Calculated properties

Q: What does PBEsol+D3 give for a N$_{\mathrm{i}}^{0}$ center in ordered In$_{0.5}$Ga$_{0.5}$N (P3m1) (36-atom cell, μ$_{i}$ = μ$_{i}$(pure element)) (remark: doubtful: it includes the strain energy of another functional's geometry)?
A: The formation energy is 2.81 eV.